Calculated properties

We ran DFT-HSE06 on antifluorite Mg2Ge (Fm-3m) and found that its lattice constant a is 6.374 Å, its mass per unit volume is 3.109 g cm⁻³, its mean NN distance is 2.760 Å, its minimum first-shell coordination distance d_min of Mg is 2.760 Å and its first-shell Mg bond distance (max.) is 2.760 Å. In the lab, it shows a = 6.38 Å (300 K) and a density of 3.08 g/cm³ (antifluorite).
When RbMg2Zn2As3 (P-4m2) is calculated with DFT-r2SCAN, the lattice constant a is 4.279 Å, the c is 10.49 Å, the mass per unit volume is 4.231 g cm⁻³ and the mean NN distance is 2.704 Å.
When the Gd-Ag-Zn compound Gd2AgZn (P4/mmm, No. 123) ((001) biaxial strain, ε = +1%) is calculated with DFT-PBEsol, the lattice constant a is 3.621 Å, the c is 6.992 Å, the mass per unit volume is 8.832 g cm⁻³, the mean NN distance is 3.086 Å, the minimum first-shell coordination distance d_min of Zn is 3.071 Å and the first-shell Zn bond distance (max.) is 3.071 Å.
When TaZrTi2O8 (P422) is calculated with DFT-r2SCAN, the lattice constant a is 5.010 Å, the c is 4.920 Å, the mass per unit volume is 6.667 g cm⁻³ and the mean NN distance is 1.954 Å.